| Crystal | Space group | Case | Theory | Remark | Result |
|---|---|---|---|---|---|
| NaAg2AlBr6 | Fm-3m | - | PET-MAD-S 1.6 (machine-learned potential) | - | lowest q = 0 optical phonon frequency ν_opt (minus sign if imaginary) -89.40 cm^-1 |
| TiIr2 | Cmcm | - | HSE06 | doubtful: it includes the strain energy of another functional's geometry | ΔH_f -0.7 eV/atom |
| In2GaAlO6 | Cm | (010) plane strained biaxially by -0.5% | PBEsol | - | average electron effective mass 0.23 m0 |
| Rh3Co4Ru | Cm | - | PET-OMat-S (machine-learned potential) | - | ΔH_f 0.1 eV/atom |
| LiCu2SbSe4 | I-42m | - | MACE-MPA-0 (machine-learned potential) | - | Voigt–Reuss–Hill shear modulus 13.09 GPa; Young's modulus (Voigt–Reuss–Hill average) 35.34 GPa; elastic constant C11 49.24 GPa; elastic constant C12 32.26 GPa; elastic constant C13 33.50 GPa; elastic constant C33 58.14 GPa |
| Ti3VS3Se5 | P3m1 | +3% strain along the [1-100] axis, no transverse cell relaxation | BEEF-vdW | - | mean density of states in a window of roughly ±0.4 eV centred on E_F 0.510 states/eV per atom; spin polarisation near the Fermi level 0.64 %; largest local magnetic moment (spin contribution) 1.129 μB |
| CsRb2PO4 | I-42m | - | HSE06+BSE | - | exciton binding energy (lowest direct state) 0.989 eV; n(589 nm) with excitonic effects 1.661 |
| C11H13ClN2O | P-1 | - | B3PW91 | - | computed band gap E_g 4.6 eV |
| Hf2N2Se | P63/mmc | (0001) plane strained biaxially by -0.8% | PBEsol | - | computed band gap E_g 0.6 eV |
| Cu4CdSi2S7 | C2 | - | PBEsol | - | orientationally averaged effective hole mass (harmonic average) 0.438 m0 |
| Ag3TeSe4 | C2/m | - | r²SCAN | - | ΔH_f -0.1 eV/atom |
| AlSiO3 | P-31m | - | SCAN | doubtful | average electron effective mass 2.43 m0 |